DFT results

- hydrolytic cleavage in water of the germanium–hydrogen bond of germanium modeled as a Ge(GeH₃)₂(OH)–H cluster, in neat water with 3 additional explicit waters, direct route without adduct formation: r2SCAN-D4/SMD//B3LYP-D4 (remark: this method missed its lab check) reactant-complex free energy at 25 °C, referenced to the free reactants 9.5 kJ/mol, free energy barrier measured from the isolated reactants at 25 °C for forming Ge–O and breaking Ge–H with 3 H transfers 134.7 kJ/mol, ΔG(separated reactants → product complex) at 25 °C -7.1 kJ/mol
- rupture of the Si–N linkage upon NH₂O⁻ attack on SiF₃–N(SiH₃)₂ (a molecular model of silicon nitride) in aqueous media, 1 M etchant, 3 more waters treated explicitly, associative channel: ωB97M-V/C-PCM//B3LYP-D4 (remark: this method missed its lab check) reactant-complex free energy at 25 °C, referenced to the free reactants 344.7 kJ/mol, ΔG of the first intermediate (adduct) vs. separated reactants at 25 °C -27.0 kJ/mol, G_rel of the second TS (H transfer and Si–O bond formation, 25 °C, zero at the isolated reactants) -14.1 kJ/mol, ΔG of the second intermediate vs. separated reactants (adduct, 25 °C) -82.9 kJ/mol, free energy at 25 °C of the third activated complex (cleavage of the Si-N bond) with the separated reactants taken as zero -63.8 kJ/mol, Gibbs free energy of the third intermediate (adduct) relative to the separated reactants at 25 °C -99.3 kJ/mol